2-atom Sb cluster on the bare InP(110) surface, energetically preferred 3D or upright adsorption geometry by r2SCAN+rVV10 => shortest Sb-Sb distance within the cluster 2.75 Å, shortest distance to a surface P atom 2.60 Å, net Bader charge on the cluster -0.01 e, net Hirshfeld spin moment on the cluster 1.7 μB, adhesion energy against the free cluster frozen in this shape (positive if bound) 1.32 eV
5-atom Sb cluster on the bare TiC(100) surface, energetically preferred 3D or upright adsorption geometry by r2SCAN+rVV10 => shortest Sb-Sb distance within the cluster 2.84 Å, shortest distance to a surface C atom 2.15 Å, net Bader charge on the cluster 0.61 e, net Hirshfeld spin moment on the cluster 0.0 μB, adhesion energy against the free cluster frozen in this shape (positive if bound) 7.82 eV